Computed values

the gas-phase ion-pair formation e⁻ + Zn(dmae) → Zn⁺ + dmae⁻ + e⁻, dmae: 2-dimethylaminoethoxo / r²SCAN-D4//ωB97X-D3(BJ) (remark: not checked against measurements) / 0 K thermochemical threshold energy 9.51 eV
gas-phase dissociative ionization e⁻ + InMe(vinyl) → InMe + C2H3⁺ + 2 e⁻ / PBE0-D3(BJ)//ωB97X-D3(BJ) (remark: not checked against measurements) / 0 K thermochemical threshold energy 10.14 eV
gas-phase electron–MgFCl collision process yielding the MgCl⁺ fragment ion, a neutral F atom and 2 free electrons / PBE0-D3(BJ)//ωB97X-D3(BJ) (remark: not checked against measurements) / 0 K thermochemical threshold energy 13.54 eV
gas-phase dissociative ionization e⁻ + NEt → C2H5⁺ + N + 2 e⁻, parent molecule: ethylnitrene / CCSD(T)//ωB97X-D3(BJ) (remark: not checked against measurements) / 0 K thermochemical threshold energy 11.08 eV